Simulation summary

Compound; System; Theory; Remark; Al 2p3/2 chemical shift referenced to Al bonded to 3 C in trimethylaluminum (TMA) vapor [eV]; ΔBE_initial(Al 2p3/2) vs. Al bonded to 3 C in gas-phase AlMe3 [eV]
hydroxylated (0001) surface of α-Al2O3 with a bridging OH density of 15.3 nm⁻²; "Al atom (in AlHO; bonded to O, and to 3 O of the surface) of the adsorbed product of the step (O)2AlMe* + H2O → (O)2Al(OH)* + CH4 (earlier: AlMe3 monomer binds at O-H and loses Me as CH4, then the grafted group loses Me as CH4 to another O-H), 0.73 nm⁻² coverage"; r²SCAN ΔSCF on r²SCAN+rVV10 geometries; "not checked against measurements; the product may have lower forms"; -1.72; -1.04